First-principles data

| compound | symmetry | case | theory | remark | volume per atom [Å³/atom] |
|---|---|---|---|---|---|
| Sc5PSe4 | I4/m | +1.6% uniaxial strain along [100] | r2SCAN | - | 20 |
| HfZr2Zn3 | #139 | - | r2SCAN | - | 18 |
| Pd3S | #63 | [100] axis strained uniaxially by +3% | HSE06 | - | 16 |
| CuGaSiTe4 | #82 | - | r2SCAN | - | 30 |
| CoPt2Pd5 | #139 | spin-restricted | r2SCAN | - | 14 |
| Mg3Lu4Al | #123 | - | SevenNet-0 (machine-learned potential) | - | 25 |
| InGaAl4Bi2Sb4 | #8 | - | r2SCAN | - | 31 |
| Ag2AlGaTe4 | #82 | - | r2SCAN | - | 31 |
| Cd5BeS3Te3 | #8 | biaxial ε_∥ = -1.2%, (001) plane | SevenNet-l3i5+D3(BJ) (machine-learned potential) | - | 27 |
| FePSe4 | #12 | - | r²SCAN+rVV10 | - | 20 |
| Mn3Ga | #225 | - | PET-OMat-S (machine-learned potential) | not the ground state | 12 |
| CuAg2O | #12 | - | r2SCAN | - | 14 |